Calculated properties

With r2SCAN+rVV10, we obtain for MnH2Te2 [C2/m, No. 12] a quadrupole coupling size (H) of 0.223 MHz, a highest NQR line (H) of 0.167 MHz, a field gradient Vzz (Te) of -12.0 ×10²¹ V/m² and a field gradient's asymmetry (Te) of 0.08.
With r2SCAN+rVV10, we obtain for Ca2Rb2CsCl7 [I4/mmm, No. 139] an electron mass (in the ab plane) of 0.46 m_e and an electron mass (along c) of 0.55 m_e.
Calculations on TcThAsN [P4/nmm, No. 129] with r2SCAN yield a reflectance (450 nm) of 38 %, a reflectance (550 nm) of 49 %, a reflectance (633 nm) of 45 % and a reflectance (650 nm) of 43 %.
Calculations on C9H14N2O7 [P21, No. 4] with r2SCAN+rVV10 yield a distance to the next valence band of 0.00 eV.